With r2SCAN+rVV10, we obtain for an O atom (in OH; bonded to H, and to 2 Hf of the surface) of reacted H2O (split into OH (on Hf) and H (on N)) on aminated monoclinic HfO2(001), with 3.8 bridging NH2 and 3.8 bridging OH per nm² (coverage 0.95 per nm²) (remark: the surface is metastable, as it has a lower form; other products may be lower) an internuclear distance of the oxygen-hydrogen bond of 0.96 Å, a distance from O to the nearest surface Hf atom of 2.15 Å, a longest O–Hf bond length to the surface of 2.21 Å and a Δz above the uppermost heavy atom of the adsorbate-free surface of -0.1 Å.

With r2SCAN+rVV10, we obtain for an O atom (in C4H12NOSi; bonded to H and Si; accepting an H bond from O, donating an H bond to O) of the adsorbed product of the step O-SiH2(NHtBu)* + OH → O-SiH(NHtBu)(OH)* + H (earlier: SiH2(NHtBu)2 binds at O-H and loses NHtBu as tBuNH2) on SiO₂(101) (α-cristobalite, single SiOH: 4.9 nm⁻²) (coverage 0.61 per nm²) (remark: the product may have lower forms) an internuclear distance of the oxygen-hydrogen bond of 0.98 Å, an internuclear distance of the oxygen-silicon bond of 1.64 Å, a hydrogen-bond distance to the H of the donor O–H group of 1.99 Å, a H···acceptor distance of the hydrogen bond donated to O of 1.82 Å and a Δz above the uppermost heavy atom of the adsorbate-free surface of 1.3 Å.

With r2SCAN+rVV10, we obtain for an O atom (in a molecule with no bond to the surface; bonded to H and C; donating an H bond to O) of intact adsorbed EtCOOH on OH/H-terminated Si(100)-(2×1) (one of each per dimer, all OH on the same side of the dimer row) (coverage 0.85 per nm²) (remark: the surface is metastable, as it has a lower form; at best metastable, as a reacted form is lower) an internuclear distance of the oxygen-hydrogen bond of 1.00 Å, an internuclear distance of the oxygen-carbon bond of 1.32 Å, a H···acceptor distance of the hydrogen bond donated to O of 1.65 Å and a Δz above the uppermost heavy atom of the adsorbate-free surface of 1.6 Å.